Simulation summary

compound, case, theory, remark, quadrupole coupling C_Q of ¹⁷O [MHz]
reduced-density amorphous InGaZnO₄ (ρ = 5.53 g cm⁻³), "O atom (bonded to 2 Ga and 1 Zn at 1.83 to 2.02 Å), pristine, quenched model 3", r2SCAN with semicore states, such values missed their lab check; a learned potential made the glass, 3.73